Computed values

HSE06 hybrid DFT gives an O vacancy near the interface of orthorhombic HfO2(100) on amorphous SiO2 (3.0 Å into the orthorhombic HfO2 from interface 2, at a site bonded to 4 Hf) (remark: one site in one model; this method missed its lab check) an isotropic 177Hf hyperfine parameter at the most spin-polarized atom in charge state -1 of -27.6 MHz.
rev-vdW-DF2 with HSE06 band edges predicts that tantalum at an interstitial site (Ta_i) in Ga3AlP4 (P-43m, #215) (an ordered alloy, with the pure elements as reservoirs) (remark: a lower state may be missing; not checked against measurements) has a defect formation energy E^f for a mid-gap Fermi level of 4.08 eV and a preferred defect charge q with the electron chemical potential at mid-gap of 1 e.